Simulation summary

According to PBE0-D3(BJ)//ωB97X-D3(BJ), the gas-phase DEA reaction NiCl2(AsH3) + e⁻ → NiCl(AsH3) + Cl⁻ (remark: not checked against measurements) has a thermochemical threshold energy at 0 K of -0.44 eV.
At the RPBE//r²SCAN+rVV10 level, the reaction OctPO3H2 → C8H18O3P* + H* (by C-H scission; OctPO3H2 = octylphosphonic acid) on bare Ru(0001) surface (surface cell area 1.57 nm²) (remark: r2SCAN+rVV10 missed its lab check on barriers; crowded by its periodic images) shows an activation barrier (from the adsorbed state) of 1.19 eV and a transition-state energy (relative to the separated reactants) of 1.63 eV.
At the r²SCAN+rVV10 level, the band of the C-C stretch of CH bonded to two C and Ru (the higher in wavenumber of 2 such; 2 modes per cell) at the reacting site after the step Si-H* + RuCp2 → Si-Ru(C5H5)* + CpH on Si(100)-(2×1)-H phase with all dimers doubly occupied as H–Si–Si–H (1.2 nm² surface cell) (remark: the product may have lower forms) shows a harmonic wavenumber (intensity-weighted mean) of 1369 cm-1 and a harmonic wavenumber with D in place of H of 1339 cm-1.
At the harmonic transition-state theory on optB88-vdW//rev-vdW-DF2 level, the reaction Rh(Me-amd)* + H* → Rh* + HMe-amd* on Al/Rh-terminated RhAl(110) (HMe-amd: N,N'-dimethylacetamidine, Me-amd: N,N'-dimethylacetamidinate) (remark: the same calculation in rev-vdW-DF2 missed its lab check on barriers; the saddle is only one stage's, and another may be higher; a lower path, on which other bonds change too, may exist; DFT didn't follow the whole path) shows a log10 of the forward rate constant in s⁻¹ (200 °C, per site at unit coverages) of -0.8, a log10 of the forward rate constant in s⁻¹ (300 °C, per site at unit coverages) of 1.7, a log10 of the forward rate constant in s⁻¹ (400 °C, per site at unit coverages) of 3.4 and a log10 of the backward rate constant in s⁻¹ (300 °C, per site at unit coverages) of 7.3.